compound	system	method	remark	result
substitutional O at the Mo site 1.7 Å below the Si-terminated (101̄1) surface of hexagonal MoSi₂	O does not stay on-site when relaxed	rev-vdW-DF2	this method missed its lab check on pure metals; metastable, as the impurity lies lower away from the site	ΔE for host + H₂O(g) → host with O replacing one Mo + H₂(g) + Mo(s) 1.64 eV; segregation energy E_seg with respect to the same type of site at a depth of 4.6 Å (negative if this site is favoured) -1.38 eV
one Sn-for-Si substitution 0.6 Å deep in C54-type TiSi₂(111) with Si termination	axis convention a < b < c	RPBE on rescaled rev-vdW-DF2 geometries	the same calculation in rev-vdW-DF2 missed its lab check on pure metals; the clean surface is partly reconstructed	substitution energy E_sub (Sn from solid α-Sn, Si to solid Si) 0.22 eV; segregation energy E_seg with respect to the same type of site at a depth of 4.4 Å (negative if this site is favoured) -1.22 eV